Simulation summary

When a neutral Ge vacancy in α-quartz GeO2 [P3221] (27-atom cell, Ge-rich) is calculated with rSCAN (remark: doubtful: it includes the strain energy of another functional's geometry), the energy of formation is 12.12 eV.
When neutral $\mathrm{V_{O}}$ (site 2 of 2) in HfZrGe$_{2}$O$_{8}$ [C2] (supercell size: 24 atoms, reference: pure elements) is calculated with LAK (remark: doubtful: it includes the strain energy of another functional's geometry), the energy of formation is 4.39 eV.